Calculated properties

With PBEsol, we obtain for the band of the Si-O stretch of OH bonded to Si (mixed with the bend of OH bonded to Si; motion of the slab's own bonds; 3 modes per cell) at the reacting site before the step O-H* + SiMe2(NMe2)2 → O-SiMe(NMe2)2* + CH4 on α-cristobalite SiO2(101) surface with 4.9 single silanol groups per nm² (1.6 nm² surface cell) (remark: not checked against measurements) a per-cell infrared absorption intensity for light polarized normal to the surface of 270 km/mol.

With rev-vdW-DF2, we obtain for the band of the umbrella of CH3 bonded to N (mixed with the antisymmetric deformation of CH3 bonded to N; antisymmetric deformation of CH3 bonded to Si; the higher in wavenumber of 2 such; one mode per cell) at the reacting site after the step SiMe3(NMe2) → SiMe3* + NMe2* on bare AlN(10-10) (0.9 nm² cell) (remark: not checked against measurements; the product may have lower forms) a per-cell infrared absorption intensity for light polarized normal to the surface of 0.3 km/mol.

With r2SCAN+rVV10, we obtain for the band of the Ge-H stretch of GeH bonded to three Si (one mode per cell) at the reacting site before the step H* + H* → H2(g) (at neighbouring atoms of two dimers in one row (Si-H and Ge-H)) on otherwise clean Si(001)-(2×1) surface (2.4 nm² surface cell) (remark: not checked against measurements; this method's intensities are noisy on Si and Ge, and weak ones by twofold or more) a per-cell infrared absorption intensity for light polarized normal to the surface of 23 km/mol.

Calculations on the band of the O-H stretch of OH bonded to two Al (the higher in wavenumber of 2 such; 3 modes per cell) at the reacting site before the step O-H* + MoCl5 → O-MoCl4* + HCl on surface-hydroxylated α-Al2O3(0001) with bridge-bonded OH at an areal density of 15.3 nm⁻² (1.4 nm² surface cell) with PBEsol (remark: not checked against measurements; rough, from few k-points) yield an integrated IR absorption intensity per cell, summed over both in-plane polarisations of 14 km/mol.

With PBEsol, we obtain for the band of the bend of AsH bonded to three Al (the lower in wavenumber of 2 such; one mode per cell) at the reacting site after the step AsH2C(CH3)3(g) → AsHC(CH3)3* + H* (at two bonded surface atoms (bare Al and bare As)) on clean AlAs(110) (1.4 nm² cell) (remark: not checked against measurements; the product may have lower forms) a per-cell infrared absorption intensity for light polarized normal to the surface of 0.0 km/mol.

With r2SCAN+rVV10, we obtain for the band of the bend of OH bonded to Ga and In (the 2nd highest in wavenumber of 3 such; one mode per cell) on amorphous InGaZnO4 surface with 6.9 OH groups per nm² (1.2 nm² surface cell) (remark: not checked against measurements; one small patch, and a learned potential made the glass) a per-cell infrared absorption intensity for light polarized normal to the surface of 9.7 km/mol.

With rev-vdW-DF2, we obtain for the band of the bend of PH bonded to Ga, In and P (the higher in wavenumber of 2 such; one mode per cell) at the reacting site before the step PH3(g) + H* → PH2* + H2(g) (at a surface P atom; with one H on each dimer) on H-covered In0.5Ga0.5P(001)-2×2 (1.3 nm² surface cell) (remark: not checked against measurements) a per-cell infrared absorption intensity for light polarized normal to the surface of 0.1 km/mol.

With PBEsol, we obtain for the band of the Ge-O stretch of OH bonded to Ge (2 modes per cell) at the reacting site before the step O-H* + Hf(NMe2)4 → O-Hf(NMe2)3* + HNMe2 on OH/H-terminated Ge(100)-(2×1) (one of each per dimer, all OH on the same side of the dimer row) (1.3 nm² surface cell) (remark: not checked against measurements; rough, from few k-points) an integrated IR absorption intensity per cell, summed over both in-plane polarisations of 73 km/mol.

With PBEsol, we obtain for the band of the rock of NH3 bonded to Ga (mixed with the wag of NH2 bonded to Ga; the higher in wavenumber of 2 such; 3 modes per cell) on GaN(0001) surface with 75% of the surface Ga sites terminated by NH2 and 25% by NH3 (1.0 nm² surface cell) (remark: not checked against measurements; the slab has an unscreened polarization field) a per-cell infrared absorption intensity for light polarized normal to the surface of 0.9 km/mol.

With rev-vdW-DF2, we obtain for the band of the antisymmetric deformation of CH3 bonded to Si (6 modes per cell) at the reacting site after the step O-H* + SiMe3(NMe2) → O-SiMe3* + HNMe2 on (001) facet of monoclinic HfO2 hydroxylated to 7.6 bridging OH sites per nm² (1.1 nm² surface cell) (remark: not checked against measurements; the product may have lower forms) a per-cell infrared absorption intensity for light polarized normal to the surface of 7.0 km/mol.

With r2SCAN+rVV10, we obtain for the band of the O-H stretch of hydrogen-bonded OH bonded to Si (9 modes per cell) on β-Si3N4(0001) with OH and NH coverages of 6.0 and 6.0 nm⁻² (1.5 nm² surface cell) (remark: not checked against measurements) a per-cell infrared absorption intensity for light polarized normal to the surface of 44 km/mol.

With rev-vdW-DF2, we obtain for the band of the O-H stretch of hydrogen-bonded OH bonded to two Sn (6 modes per cell) on hydroxylated rutile SnO2(110), with 4.7 terminal OH and 4.7 bridging OH per nm² (1.3 nm² cell) (remark: not checked against measurements) a per-cell infrared absorption intensity for light polarized normal to the surface of 250 km/mol.

With rev-vdW-DF2, we obtain for the band of the antisymmetric deformation of SiH3 bonded to C (the lower in wavenumber of 2 such; one mode per cell) at the reacting site after the step SiH4(g) → SiH3* + H* (at two bonded surface atoms (bare Si and bare C)) on otherwise H-saturated 4H-SiC(11-20) surface (1.1 nm² surface cell) (remark: not checked against measurements; the product may have lower forms) a per-cell infrared absorption intensity for light polarized normal to the surface of 11 km/mol.

With r2SCAN+rVV10, we obtain for the band of the B-F stretch of F bonded to B (one mode per cell) at the reacting site before the step F* + BF2* → BF3 (earlier: BF3 dissociates at its bond to F) on uncovered (0001) face of ruthenium (1.0 nm² surface cell) (remark: not checked against measurements) a per-cell infrared absorption intensity for light polarized normal to the surface of 110 km/mol.

Calculations on the band of the bend of OH bonded to three Zn (the higher in wavenumber of 2 such; 9 modes per cell) on hydroxylated wurtzite ZnO(0001), with 5.6 bridging OH per nm² (1.1 nm² cell) with PBEsol (remark: not checked against measurements; the slab has an unscreened polarization field) yield a per-cell infrared absorption intensity for light polarized normal to the surface of 5.1 km/mol.

Calculations on the band of the Si-H stretch of SiH bonded to two Cl and Si (one mode per cell) at the reacting site after the step SiH2Cl2(g) → SiHCl2* + H* (at the two atoms of one dimer (bare Si and bare Si)) on clean Si0.25Ge0.75(001)-2×1 (2.5 nm² cell) with r2SCAN+rVV10 (remark: not checked against measurements; this method's intensities are noisy on Si and Ge, and weak ones by twofold or more; the product may have lower forms) yield a per-cell infrared absorption intensity for light polarized normal to the surface of 0.3 km/mol.